## clean Cu(111), tetrakis(tert-butoxo)hafnium adsorbed on a full inhibitor layer of butylphosphonic acid (bound by BuPO3H2 → PC4H10O3* + ½ H2; 5.4 per nm²), less one molecule per cell,, simulation cell cross-section 1.48 nm²
r2SCAN+rVV10 results
remark: the reference layer relaxed to a lower form
shortest distance from the molecule's C to an inhibitor's H: 2.68 Å
height of the precursor's Hf above the undisturbed layer's top heavy atom: 3.5 Å
net Bader charge of the adsorbed molecule: 0.02 e

## clean W(110), Mo(CO)6 adsorbed on a full inhibitor layer of 3-hexyne (bound by hexyne → C6H9* + ½ H2; 3.4 per nm²), simulation cell cross-section 1.48 nm²
r2SCAN+rVV10 results
shortest distance from the molecule's C to an inhibitor's H: 2.62 Å
height of the precursor's Mo above the undisturbed layer's top heavy atom: 3.4 Å
net Bader charge of the adsorbed molecule: -0.03 e